First-principles data

formula & symmetry & functional & remark & result \\
\hline
PrAg2Al3 & P6/mmm & r2SCAN meta-GGA & - & atomic volume 19.4 Å³ per atom \\
Ca12Bi7Ge12SbO48 & R-3 & r2SCANh & with spin-orbit coupling & formation energy with respect to competing phases 63 meV atom⁻¹ \\